| crystal | space group | functional | frequency of the lowest Γ-point optical mode (negative values denote imaginary frequencies) [cm^-1] |
|---|---|---|---|
| LaAgSi | I-4m2 | MACE-MPA-0 (machine-learned potential) | 70.99 |